According to HSE06 hybrid DFT, monoclinic Sr3MoO6 [No. 12] (P = 5 GPa) has a maximum distance from O to its first-shell neighbors of 1.906 angstrom and a relative volume change of -4.016 %.

At the r2SCAN meta-GGA level, layered perovskite Ca3Ti2O7 (P = 20 GPa) shows a maximum distance from O to its first-shell neighbors of 1.924 angstrom and a relative volume change of -9.403 %.